Calculated properties

Task: estimate the DFT-r2SCAN result for tetragonal Ba1 La2 N6 Ta2 (I4/mmm) (temp. 300 K).
Answer: median heat-carrier MFP 14 nm, median velocity of the phonons responsible for heat conduction 2.8 km s⁻¹ and thermal-conductivity-weighted median phonon lifetime 6.9 ps

Q: What does r2SCAN+rVV10 give for orthorhombic Se5 V1 (Cmcm) (temp. 300 K)?
A: The median heat-carrier MFP is 23 nm, the median velocity of the phonons responsible for heat conduction is 1.9 km s⁻¹ and the thermal-conductivity-weighted median phonon lifetime is 11 ps.

Q: What does DFT-r2SCAN give for monoclinic Ca3 Na2 O10 Si3 (C2/c) (temp. 300 K)?
A: The median heat-carrier MFP is 33 nm, the median velocity of the phonons responsible for heat conduction is 3.8 km s⁻¹ and the thermal-conductivity-weighted median phonon lifetime is 8.0 ps.

Q: What does DFT-r2SCAN give for trigonal Ca1 Ge1 O6 Se1 (P3̄1c) (temp. 600 K)?
A: The median heat-carrier MFP is 15 nm, the median velocity of the phonons responsible for heat conduction is 3.7 km s⁻¹ and the thermal-conductivity-weighted median phonon lifetime is 4.2 ps.

Task: estimate the r2SCAN+U result for orthorhombic Fe1 Ga1 O4 Zn1 (Imma) (temp. 300 K).
Answer: median heat-carrier MFP 170 nm, median velocity of the phonons responsible for heat conduction 3.6 km s⁻¹ and thermal-conductivity-weighted median phonon lifetime 33 ps

Q: What does DFT-r2SCAN give for SnIrSe (P21/c) (at 300 K)?
A: The median heat-carrier MFP is 110 nm, the median velocity of the phonons responsible for heat conduction is 2.5 km s⁻¹ and the thermal-conductivity-weighted median phonon lifetime is 35 ps.

Q: What does DFT-r2SCAN give for ZrGe2 (Cmcm) (at 300 K)?
A: The median heat-carrier MFP is 24 nm, the median velocity of the phonons responsible for heat conduction is 2.6 km s⁻¹ and the thermal-conductivity-weighted median phonon lifetime is 10 ps.

Q: What does DFT-r2SCAN give for trigonal Mn1 S14 Si2 Y6 (P3) (temp. 600 K)?
A: The median heat-carrier MFP is 16 nm, the median velocity of the phonons responsible for heat conduction is 3.1 km s⁻¹ and the thermal-conductivity-weighted median phonon lifetime is 4.5 ps.

Q: What does DFT-r2SCAN give for orthorhombic O5 Sc2 Ti1 (Cmcm) (temp. 600 K)?
A: The median heat-carrier MFP is 15 nm, the median velocity of the phonons responsible for heat conduction is 4.2 km s⁻¹ and the thermal-conductivity-weighted median phonon lifetime is 2.9 ps.

Q: What does DFT-r2SCAN give for La3SbO3 (C2/m) (at 600 K)?
A: The median heat-carrier MFP is 12 nm, the median velocity of the phonons responsible for heat conduction is 2.2 km s⁻¹ and the thermal-conductivity-weighted median phonon lifetime is 5.2 ps.

Task: estimate the r2SCAN+rVV10 result for hexagonal InS (indium monosulfide) (P6₃/mmc) (temp. 600 K).
Answer: median heat-carrier MFP 35 nm, median velocity of the phonons responsible for heat conduction 1.9 km s⁻¹ and thermal-conductivity-weighted median phonon lifetime 17 ps

Q: What does DFT-r2SCAN give for monoclinic aluminum niobate (temp. 600 K)?
A: The median heat-carrier MFP is 23 nm, the median velocity of the phonons responsible for heat conduction is 3.7 km s⁻¹ and the thermal-conductivity-weighted median phonon lifetime is 5.1 ps.